First-principles data

Bi5SbTe8Se, two-dimensional (2D) nanosheet by PET-OMat-S (machine-learned potential) → mixing energy relative to isostructural Bi5SbTe9 and Bi5SbSe9 sheets 4.870 meV/atom